Q: What does r²SCAN+rVV10 give for orthorhombic Li12Sc4SO11 (No. 38) (remark: doubtful)?
A: The mh* (harmonic average over directions) is 0.825 m₀.

Task: estimate the revPBE+D3(BJ) result for trigonal Ga8Te2Se3S3 (No. 156).
Answer: mh* (harmonic average over directions) 0.291 m₀

Q: What does PBEsol give for tetragonal NaAlTe2 (No. 140) (uniaxial [100] strain of +4.5%, laterally clamped) (remark: doubtful)?
A: The mh* (harmonic average over directions) is 0.727 m₀.

Task: estimate the r²SCAN+D3(BJ) result for rhombohedral Zn2InAl3O8 (No. 166).
Answer: mh* (harmonic average over directions) 1.771 m₀

Task: estimate the PBE result for orthorhombic Sr2ZrTiO6 (No. 38) (remark: doubtful).
Answer: mh* (harmonic average over directions) 1.375 m₀

Q: What does revPBE give for tetragonal BaPbZr2O6 (No. 123) (remark: doubtful)?
A: The mh* (harmonic average over directions) is 1.545 m₀.

Q: What does GLLB-SC give for rhombohedral TlGeI3 (No. 160) (uniaxial strain ε = +1.6% along [0001])?
A: The mh* (harmonic average over directions) is 0.248 m₀.

Task: estimate the GFN1-xTB (tight binding) result for monoclinic HfTi3O8 (No. 8) (remark: doubtful).
Answer: mh* (harmonic average over directions) 3.259 m₀

Task: estimate the r²SCAN+D3(BJ) result for tetragonal SrAl2ZrO6 (No. 123) (at a pressure of 2 GPa).
Answer: mh* (harmonic average over directions) 0.810 m₀

Task: estimate the PBE result for ScPO4 (I-4) (remark: doubtful).
Answer: mh* (harmonic average over directions) 2.059 m₀

Q: What does PBE give for triclinic Si5Ge7P16 (No. 1) (remark: doubtful: the gap is so narrow that the bands may be inverted)?
A: The mh* (harmonic average over directions) is 0.566 m₀.

Task: estimate the PBE result for La8N4Te3Se3 (Pm).
Answer: mh* (harmonic average over directions) 0.829 m₀